DFT results

When the gas-phase dissociation GaFBr2⁺ → GaBr2 + F⁺ is calculated with ωB97M-V//ωB97X-D3(BJ) (remark: not checked against measurements), the energy change on dissociation at 0 K is 11.66 eV.